DFT results

Within HISS, a C vacancy with added H near the interface of nitrided SiO2 on the polar faces of 4H-SiC (3.8 Å into the 4H-SiC from interface 1, the Si face, (0001), of 4H-SiC against nitrided SiO2) (remark: one site in one model; a metastable level in HSE06; the same calculation in HSE06 missed its lab check) is found to have a +3/+2 trap level above the valence band edge of 4H-SiC of 1.06 eV and a +2/+1 trap level above the valence band edge of 4H-SiC of 1.01 eV.
Within HISS, interstitial carbon near the 4H-SiC(0001)/Al₂O₃ interface (4.0 Å into the amorphous Al2O3 from interface 2, the C face, (000-1), of 4H-SiC against Al2O3, bonded to 1 Al + 2 O at charge +2, bonded to 5 Al at charge -4) (remark: one site in one model; a metastable level in HSE06; not converged with the cell's size; the same calculation in HSE06 missed its lab check) is found to have a +2/+1 trap level above the valence band edge of 4H-SiC of 1.42 eV.